DFT results

dissociative electron ionisation of an isolated ClF molecule (products: Cl, F⁺, 2 e⁻) | ωB97M-V//ωB97X-D3(BJ) (remark: not checked against measurements) | 0 K thermochemical threshold energy 20.07 eV
Al(C2H5)2* → Al(C2H5)* + C2H5* on Al/Ni-terminated NiAl(110) | rev-vdW-DF2 (remark: the saddle has no imaginary mode on a rigid slab) | stretched Al-C bond length in the TS geometry (bond breaking) 3.11 Å | Q_ads^TS (Bader, net) 0.20 e | ZPE correction to the forward barrier -0.01 eV
gas-phase dissociation Ge(OH)(dmap) → Ge(dmap) + OH, dmap: 1-dimethylamino-2-propoxo | ωB97M-V//ωB97X-D3(BJ) (remark: not checked against measurements) | bond strength (BDE, 0 K) 4.42 eV
bare (110) face of tungsten, dicarbonyl(methylcyclopentadienyl)(nitrosyl)molybdenum adsorbed on a full inhibitor layer of aniline (bound by aniline → C6H6N* + ½ H2; 2.0 per nm²), less one molecule per cell,, 1.48 nm² surface unit cell, gas-phase pressure of 10 Pa | transition-state theory on r2SCAN+rVV10 (remark: not checked against measurements; the adsorbed molecule has taken so much charge that it has all but reacted; with estimated vibrations) | log10 of the equilibrium fractional coverage by the intact molecule at 250 °C, ignoring reactions 0.0
Σ99 (557)[1-10] symmetric tilt grain boundary in fcc Cu | r2SCAN + Landauer transport (remark: this method missed its lab check; a lower structure may exist; may depend on the cell's size) | specific resistance 0.116 fΩ m² | R̄ 11.4 % | areal Landauer conductance 0.9879 ×10¹⁵ S/m²
SiC (space group F-43m, No. 216), interstitial Cu at the antiphase boundary on (110), after in-plane rigid-body translation from the ideal configuration, in the +1 charge state | r²SCAN | shortest interatomic distance from Cu at its lowest-energy position in the fault 1.936 Å | shortest interatomic distance to Cu at a site far from the fault 1.966 Å
VI3 + I⁻ channel of DEA to gaseous VI4 | B2GP-PLYP-D3(BJ)//ωB97X-D3(BJ) (remark: not checked against measurements; an electronic state is unsure) | 0 K thermochemical threshold energy -0.30 eV
Si-O bond breaking by HF2⁻(aq) in SiO2 modeled as a SiF3-OSi(OSiH3)3 cluster, with 3 extra explicit water molecules and 1 M etchant, via an associative route | ωB97M-V/C-PCM//B3LYP-D4 (remark: this method missed its lab check; no saddle was found, so a constrained structure stands in for it) | G_rel of the 1st TS (forming Si–F bond, 25 °C, zero at separated reactants) 32.1 kJ/mol | ΔG(TS4) vs. separated reactants (Si–O cleavage, 25 °C) -18.2 kJ/mol